DFT results

monoclinic hafnia, strontium atom occupying a hafnium lattice site adjacent to a tin atom occupying a hafnium lattice site, charge -2, atom: Sn with 6 O at 1.95 to 2.15 Å, part of the defect | r2SCAN meta-GGA | net Bader charge on Sn in the ground state: 2.54 e
bare TiN(100), Sn atom (in C6H18N3Sn; bonded to 3 N) of the adsorbed product of the step Sn(NMe2)4 → Sn(NMe2)3* + NMe2*, coverage 0.86 per nm² | r²SCAN on r²SCAN+rVV10 geometries (remark: the product may have lower forms) | Sn Bader charge (ground state): 1.13 e | Q_Bader of Sn (final state, incl. core-hole charge): 1.21 e | increase in the adsorbate's Bader electron population with the core hole (an overestimate of the charge transfer): 0.74
an extra Sn atom in amorphous Ni50Zr50, relaxed from the largest voids, mean over sites | r2SCAN meta-GGA (remark: a learned potential made the glass) | Sn Bader charge in the transition state for the lowest-barrier migration hop: -0.78 e | Sn Bader volume in the transition state for the lowest-barrier migration hop: 23.9 Å^3 | local magnetic moment of Sn at the transition state of the lowest-barrier jump: 0 Bohr magnetons | distance between Sn and the closest neighboring atom at the saddle point of the lowest-barrier jump: 2.53 angstrom
dinickel silicide (Pnma), tin atom occupying a silicon lattice site | r2SCAN meta-GGA | Sn Bader charge: 0.55 e | magnetic moment on the Sn atom: 0 Bohr magnetons | relaxation volume: 9.7 Å^3 | d_min(Sn-Ni): 2.44 angstrom | d_min(Sn-Si): 3.12 angstrom
added Sn atom in a-Ru80P20, relaxation started from the biggest holes in the network, averaged over sites | r2SCAN meta-GGA (remark: a learned potential made the glass) | Sn Bader charge in the transition state for the lowest-barrier migration hop: 0.66 e | Sn Bader volume in the transition state for the lowest-barrier migration hop: 15.8 Å^3 | local magnetic moment of Sn at the transition state of the lowest-barrier jump: 0 Bohr magnetons | distance between Sn and the closest neighboring atom at the saddle point of the lowest-barrier jump: 2.55 angstrom